Simulation summary

r²SCAN predicts that Pd$_5$PbP (space group P4/mmm, no. 123) has a formation energy of -0.44 eV/atom.
r²SCAN predicts that Ag$_2$Cu$_4$Pt$_3$Sn$_3$ (space group P3m1, no. 156) (remark: doubtful: it includes the strain energy of another functional's geometry) has a formation energy of -0.12 eV/atom.
r²SCAN+rVV10 gives Pb$_5$SnSe$_6$ (space group P$\bar{3}$m1, no. 164) (remark: doubtful: it includes the strain energy of another functional's geometry) a formation energy of -0.65 eV/atom.
revTPSS gives IrNi (space group Pm-3m) (remark: doubtful: it includes the strain energy of another functional's geometry) a formation energy of 0.14 eV/atom.
MACE-MPA-0 (machine-learned potential) predicts that Pt$_2$AlSi (space group P2$_1$/m, no. 11) has a formation energy of -0.86 eV/atom.
GGA-PBEsol predicts that Pb4CdTe5 (space group Immm) has a formation energy of -0.34 eV/atom.
PBEsol+D3 predicts that SbAlBr$_6$ (space group C2/m, no. 12) (remark: doubtful: it includes the strain energy of another functional's geometry) has a formation energy of -1.07 eV/atom.
HSE predicts that FrKAlAgCl$_6$ (space group F$\bar{4}$3m, no. 216) has a formation energy of -1.60 eV/atom.
PET-OMat-S (machine-learned potential) predicts that Nb$_5$Mn (space group Cmmm, no. 65) has a formation energy of 0.01 eV/atom.
r²SCAN gives LiCdPS$_4$ (space group I$\bar{4}$, no. 82) a formation energy of -0.77 eV/atom.
PET-OMat-S (machine-learned potential) gives Hg3S2Se (space group R3m) a formation energy of -0.14 eV/atom.
GGA-PBEsol predicts that ordered Cd$_{0.5}$Mg$_{0.5}$S$_{0.5}$Se$_{0.5}$ (space group R3m, no. 160) has a formation energy of -0.95 eV/atom.
SevenNet-0+D3(BJ) (machine-learned potential) predicts that In$_2$ScAlO$_6$ (space group C2/m, no. 12) has a formation energy of -2.43 eV/atom.
r²SCAN gives Cs$_4$BiSbO$_5$ (space group Cm, no. 8) a formation energy of -1.58 eV/atom.
HSE predicts that MgAuBi (space group P63/mmc) has a formation energy of -0.10 eV/atom.
RPA@r²SCAN predicts that ordered PdS$_{0.5}$Se$_{0.5}$ (space group P$\bar{4}$m2, no. 115) has a formation energy of -0.39 eV/atom.
SevenNet-l3i5 (machine-learned potential) gives Ta2VPd9 (space group P4/mmm) a formation energy of -0.36 eV/atom.
AM05 predicts that ScTaCoSi$_2$ (space group C2/m, no. 12) (remark: doubtful: it includes the strain energy of another functional's geometry) has a formation energy of -0.81 eV/atom.
r²SCAN predicts that ordered In$_{0.25}$Al$_{0.5}$Ga$_{0.25}$P$_{0.75}$Sb$_{0.25}$ (space group Imm2, no. 44) has a formation energy of -0.42 eV/atom.
GGA-PBEsol predicts that K$_2$TlBr$_3$ (space group Immm, no. 71) has a formation energy of -1.53 eV/atom.
GGA-PBEsol predicts that beta-Mg2P2O7 (space group C2/m) has a formation energy of -2.65 eV/atom.
DFT-LDA gives ordered Sn$_2$PbS$_{0.5}$Te$_{2.5}$ (space group P3m1, no. 156) (remark: doubtful: it includes the strain energy of another functional's geometry) a formation energy of -0.36 eV/atom.
r²SCAN predicts that cubic ZrCuF$_6$ has a formation energy of -3.16 eV/atom.
r²SCAN+D3(BJ) predicts that C$_6$H$_8$As$_2$O$_4$S (space group P2$_1$/m, no. 11) has a formation energy of -0.26 eV/atom.